gaseous Al(CF3), name: (trifluoromethyl)aluminium | binary-encounter-Bethe (BEB) theory on Hartree-Fock orbitals with an ωB97M-V threshold (remark: not checked against measurements) | Maxwellian EII rate coefficient at kT_e = 2 eV: 3.1e-16 m³/s | Maxwellian EII rate coefficient at kT_e = 3 eV: 1.9e-15 m³/s | Maxwellian EII rate coefficient at kT_e = 5 eV: 1e-14 m³/s | Maxwellian EII rate coefficient at kT_e = 10 eV: 4.7e-14 m³/s
alpha-quartz silica (space group P3221), substitutional carbon on the oxygen site (C_O), charge 0, spin 1, about C1 symmetry, nucleus: Si with 3 O at 1.61 to 1.62 Å and 1 C at 1.79 Å, 1.79 Å from the atom with the most spin, the higher in isotropic coupling's size of 2 such | hybrid DFT (HSE06) | Voronoi spin population of the atom: 0.045 electrons | N_s↑ − N_s↓ in the atom's PAW sphere: -0.007 electrons | N_p↑ − N_p↓ in the atom's PAW sphere: -0.003 electrons | d contribution to the site's PAW-sphere spin magnetisation: 0.019 electrons
a free-standing (110) film of 5 cation layers cut from monoclinic (P21/c) Hf0.5Zr0.5O2, Hf and Zr in alternate planes, bare | one-shot HSE06 on r2SCAN+rVV10 orbitals and geometries (remark: not checked against measurements; the k-mesh can miss a band edge) | IE (higher-E_vac face): 6.46 eV | IP (surface with the lower vacuum level): 6.37 eV | electron affinity (EA) at the higher-vacuum-level face: 1.55 eV | electron affinity (E_vac − E_C), lower-E_vac surface: 1.46 eV | calculated band gap (counting any surface states): 4.91 eV
Mn(CO)3⁺ formation from gaseous MnI(CO)3⁺ by neutral loss of I | ωB97M-V//ωB97X-D3(BJ) (remark: not checked against measurements; far from the other functionals) | D(0 K): 2.37 eV